DFT results

When POF3* on Co(0001) is calculated with rev-vdW-DF2 (remark: some starts fell apart, so it may be short-lived), the intra-adsorbate O–P bond length is 1.46 angstrom and the intra-adsorbate P–F bond length is 1.54 angstrom.